monoclinic bismuth niobate (P2/c, monoclinic)
functional: DFT (PBEsol)
formation energy: -2.23 eV/atom

tetragonal InCdCu₂Ag₂Sc₂ (P4̄m2, tetragonal)
functional: DFT (PBEsol)
formation energy: -0.28 eV/atom

monoclinic Y₅O₇ (C2/m, monoclinic)
functional: HSE06 hybrid DFT
remark: doubtful: it includes the strain energy of another functional's geometry
formation energy: -3.51 eV/atom

orthorhombic Sc₄SbS₃ (Pmm2, orthorhombic)
functional: HSE06 hybrid DFT
formation energy: -1.71 eV/atom

Pt3SSe2Te3 (P3m1)
functional: HSE06 hybrid DFT
remark: doubtful: it includes the strain energy of another functional's geometry
formation energy: -0.43 eV/atom

orthorhombic RuSiO₄ (Cmmm, orthorhombic)
functional: DFT (PBEsol)
formation energy: -1.82 eV/atom

YSc2GaN4 (P1), P1 order with 54% unlike pairs
functional: MACE-MPA-0 (machine-learned potential)
formation energy: -1.33 eV/atom

monoclinic Sn₂Ag₃Cu₃Sb₂ (Pm, monoclinic)
functional: DFT (PBEsol)
formation energy: 0.06 eV/atom

SbAlO3 (R3m)
functional: DFT-LDA
remark: doubtful: it includes the strain energy of another functional's geometry
formation energy: -2.41 eV/atom

tetragonal CuZnAg₈La₁₀ (I4/mmm, tetragonal)
functional: BEEF-vdW
remark: doubtful: it includes the strain energy of another functional's geometry
formation energy: -0.27 eV/atom

tetragonal WZr₈ (I4/mmm, tetragonal)
functional: vdW-DF-cx
remark: doubtful: it includes the strain energy of another functional's geometry
formation energy: 0.09 eV/atom

orthorhombic SnCd₂S₃ (Immm, orthorhombic)
functional: DFT (PBEsol)
formation energy: -0.50 eV/atom

Mg2Al (Pnma)
functional: revTPSS
formation energy: 0.05 eV/atom

K2I3BrF2 (I4mm)
functional: r²SCAN+D3(BJ)
remark: doubtful: it includes the strain energy of another functional's geometry
formation energy: -1.60 eV/atom

Pd4In3Sn3 (P2/c)
functional: HSE06 hybrid DFT
remark: doubtful: it includes the strain energy of another functional's geometry
formation energy: -0.55 eV/atom

orthorhombic Ti₃HfC₂N₂ (Pmmm, orthorhombic)
functional: MS2
remark: doubtful: it includes the strain energy of another functional's geometry
formation energy: -1.40 eV/atom

trigonal Mo₃TaS₇Te (P3m1, trigonal)
functional: r²SCAN+D3(BJ)
formation energy: -0.98 eV/atom

CsBrF2 (R-3m)
functional: r2SCAN meta-GGA
formation energy: -1.95 eV/atom

cubic CoFe₄Nb (F4̄3m, cubic)
functional: r2SCAN meta-GGA
remark: doubtful
formation energy: 0.05 eV/atom

rhombohedral Al₆N₅As (R3, rhombohedral)
functional: PET-OMAD-S (machine-learned potential)
formation energy: -1.10 eV/atom

tetragonal Nb₂SrK₂O₇ (I4/mmm, tetragonal)
functional: DFT (PBEsol)
formation energy: -2.75 eV/atom

orthorhombic Co₃Ag₃Mo₂ (Amm2, orthorhombic)
functional: DFT (PBEsol)
formation energy: 0.48 eV/atom

Sn4C2TeSe (P-6m2)
functional: r2SCAN meta-GGA
formation energy: 0.64 eV/atom

Sn5S2SeTe2 (R-3m)
functional: r2SCAN meta-GGA
formation energy: -0.33 eV/atom

orthorhombic ZnTi₂Zr₂ (Cmmm, orthorhombic)
functional: r2SCAN meta-GGA
formation energy: -0.05 eV/atom

trigonal Zn₇CdS₈ (P3m1, trigonal)
functional: MACE-MPA-0 (machine-learned potential)
formation energy: -0.78 eV/atom

Hg2Tl4SeTe (P2/m)
functional: r2SCAN meta-GGA
formation energy: -0.28 eV/atom

orthorhombic Mn₃CP (Cmcm, orthorhombic)
functional: r2SCAN meta-GGA
formation energy: -0.33 eV/atom

Cd4SeTe3 (P3m1)
functional: r2SCAN meta-GGA
formation energy: -0.60 eV/atom

monoclinic SnMo₂ZrSe₈ (P2/m, monoclinic)
functional: rev-vdW-DF2
formation energy: -0.53 eV/atom

hexagonal Mo₂WZrS₈ (P6̄m2, hexagonal)
functional: r²SCAN+D3(BJ)
formation energy: -1.11 eV/atom

monoclinic Pb₂Cd₂KRb₃ (Pm, monoclinic)
functional: PET-OMAD-S (machine-learned potential)
formation energy: -0.15 eV/atom